DFT results

r²SCAN gives Bi segregant at the Σ11 (113)[1-10] STGB in fcc Cu (substituting for Cu 2.2 Å from the boundary plane, one solute atom per 0.85 nm²) (remark: this method missed its lab check) an energy of the segregated solute minus that of the solute on a substitutional site in bulk Cu of -0.19 eV.
r²SCAN predicts that S segregant at the N-terminated Cu(111)/TiN(111) coincidence interface (substituting on the most compressed Cu site, one solute atom per 0.66 nm², matched at 4:3 surface cells, rotated by 30°, TiN strained by -2.4% and -2.4%) (remark: not checked against measurements; an idealized interface, with no sites tried inside the TiN) has an energy of the segregated solute minus that of the solute on a substitutional site in bulk Cu of -0.07 eV.
RPBE predicts that Ta at the coincidence interface of Cu(111) with Ta-terminated WC-type TaN(0001) (one solute atom per 0.66 nm², matched at 4:3 surface cells, rotated by 30°, TaN strained by -0.6% and -0.6%) (remark: not checked against measurements; an idealized interface, with no sites tried inside the TaN) has an energy change on moving the solute from a substitutional site in bulk Cu to the most stable segregation site of -0.70 eV.